Computed values

1. aluminum-doped 4H-SiC with a doping concentration of 10^20.5 cm⁻³, grown at 2200 °C, an anion share of 1 and a hydrogen pressure of 10^−0.5 bar: HSE06 with charged-cell correction (remark: hydrogen from H2 or its compound with the anion, whichever gives it the lower chemical potential) acceptor transition level relative to the VBM 0.213 eV